Simulation summary

Ba2LaTaO6 [C2/m], at 2.5 GPa
functional: r2SCAN
V/N: 15.9 A^3/atom

BaLa2Cd [P4mm]
functional: r2SCAN
V/N: 38.5 A^3/atom